face-centered tetragonal In, +2% uniaxial strain along [001]; r²SCAN; a: 3.221 angstrom; c-axis lattice parameter: 5.112 angstrom; mass density: 7.191 g/cm³; avg. NN distance r_NN: 3.221 angstrom; min. In–1NN distance: 3.221 angstrom; maximum distance from In to its first-shell neighbors: 3.423 angstrom; vs measured: unstrained In (distorted ccp, I4/mmm): density 7.31 g/cm³; unstrained In (tetragonal, I4/mmm): a = 3.253, c = 4.946 Å
InGa5P6 in Pmm2; GGA-PBEsol; a: 3.893 angstrom; lattice parameter b: 11.71 angstrom; c-axis lattice parameter: 5.504 angstrom; mass density: 4.298 g/cm³; avg. NN distance r_NN: 2.368 angstrom; min. In–1NN distance: 2.497 angstrom
Mn2Ga5 in P4/mbm; r²SCAN; a: 8.800 angstrom; c-axis lattice parameter: 2.693 angstrom; mass density: 7.302 g/cm³; avg. NN distance r_NN: 2.625 angstrom; min. Mn–1NN distance: 2.603 angstrom; maximum distance from Mn to its first-shell neighbors: 2.722 angstrom; vs measured: a = 8.803, c = 2.694 Å (Mn2Hg5 type)
Mo2Ir3Co3 in Pm, +0.5% uniaxial strain along [100]; r²SCAN; a: 5.366 angstrom; lattice parameter b: 4.266 angstrom; c-axis lattice parameter: 5.345 angstrom; mass density: 14.82 g/cm³; avg. NN distance r_NN: 2.589 angstrom; min. Ir–1NN distance: 2.581 angstrom
K₄InBrCl₄ in Cm, -2.4% biaxial strain in the (001) plane; r²SCAN; a: 13.90 angstrom; lattice parameter b: 6.221 angstrom; c-axis lattice parameter: 9.936 angstrom; mass density: 2.607 g/cm³; avg. NN distance r_NN: 3.111 angstrom; min. In–1NN distance: 3.111 angstrom
Ge3Si5 in Fmm2; r²SCAN; a: 7.802 angstrom; lattice parameter b: 7.807 angstrom; c-axis lattice parameter: 11.04 angstrom; mass density: 3.541 g/cm³; avg. NN distance r_NN: 2.374 angstrom
ordered Hf₀.₅Zr₀.₅CuGa in P6̄m2, +1% uniaxial strain along [0001]; r²SCAN; a: 4.178 angstrom; c-axis lattice parameter: 12.93 angstrom; mass density: 9.108 g/cm³; avg. NN distance r_NN: 2.565 angstrom; min. Cu–1NN distance: 2.412 angstrom; maximum distance from Cu to its first-shell neighbors: 2.417 angstrom
ordered PtSSe₀.₅Te₀.₅ in P2₁/m, at 0.5 GPa; r2SCAN+D3(BJ); a: 5.219 angstrom; lattice parameter b: 3.714 angstrom; c-axis lattice parameter: 12.84 angstrom; mass density: 8.820 g/cm³; avg. NN distance r_NN: 2.455 angstrom; min. Te–1NN distance: 2.620 angstrom